| crystal | system | functional | remark | EB(O 1s) (adsorbate-free surface E_vac = 0, calibrated to one experimental line) [eV] | binding energy offset of the oxygen 1s photoemission peak from the substrate's own peak [eV] |
|---|---|---|---|---|---|
| amorphous SiO2 surface with OSiMe3 and OH densities of 2.1 and 2.1 nm⁻², respectively | O atom (in C5H8O2; bonded to C, and to Si of the surface; accepting an H bond from O) of reacted acetylacetone (enol) (turned into C6H11O2 (with CH3 from the slab, on Si)), areal coverage of 0.69 per square nanometer | PBEsol ΔSCF on r2SCAN+rVV10 geometries | its lab check passed, but had no case like this; one small patch, and a learned potential made the glass; the surface is metastable, as it has a lower form; other products may be lower | 536.71 | -0.84 |